r2SCAN gives VSi2 (P6_222, no. 180) (C40, [-12-10](0001) shear, all other σ_ij = 0) (remark: not checked against measurements) a shear strain (engineering) at peak stress of 20.1 %.
r2SCAN gives InP (P6_3mc, no. 186) (B4 structure, fully relaxed (pure) shear in the (0001)[1-100] system) (remark: not checked against measurements) a shear strain (engineering) at peak stress of 31.5 %.
RPBE predicts that Mo5Si3 (I4/mcm, no. 140) (W5Si3-type crystal, [001] shear loading on (110), cell otherwise free to relax) (remark: not checked against measurements) has a shear strain (engineering) at peak stress of 26.2 %.